1. a-HfO<sub>2</sub> (6.7 OH/nm²), reaction Hf(NMe2)4 → HfC8H24N4(H)* (in which the surface's O-H bond parts, with what it took from the surface in brackets; Hf(NMe2)4 = tetrakis(dimethylamido)hafnium) at a full inhibitor layer of iodoethane (bound by EtI → C2H5* + I*; 1.7 per nm²), 1.19 nm² cell, gas at 10 Pa: transition-state theory on optB88-vdW//r2SCAN+rVV10 (remark: not checked against measurements; crowded by its periodic images; from a constrained structure, not a true saddle; one patch of a glass that a learned potential made; other bonds change too; the product can fall back, so it assumes a further step that takes 1 s; with estimated vibrations) log10 of the site-normalized net reaction rate in s⁻¹ at 150 °C, with competing channels neglected 3.2, log10 of the site-normalized net reaction rate in s⁻¹ at 250 °C, with competing channels neglected -1.4, log10 of the site-normalized net reaction rate in s⁻¹ at 350 °C, with competing channels neglected -4.5
2. IGZO (InGaZnO<sub>4</sub>) (P2/m), oxygen-site sulfur, Ga and Zn ordered in rows, charge +1, spin 1/2, on the O site with 2 Ga and 2 Zn at a mean 2.03 Å, about Cs symmetry, nucleus: O with 2 Ga at 1.89 Å and 1 Zn at 2.02 Å, 2.92 Å from the atom with the most spin: HSE06 (remark: this charge is never the stable one) isotropic ¹⁷O HFCC -14.9 MHz, axial component of the ¹⁷O hyperfine tensor, (A∥ − A<sub>iso</sub>)/2 -6.44 MHz, eQV_zz/h at the ¹⁷O nucleus 6.16 MHz, quadrupolar asymmetry parameter η<sub>Q</sub> 0.29, Voronoi atomic spin population ρ 0.036 electrons, site-projected net spin of s character (PAW sphere) 0.002 electrons